Q: What does HSE06 hybrid DFT give for TiC (I4/mmm)?
A: The calculated band gap E<sub>g</sub> is 0.0 eV.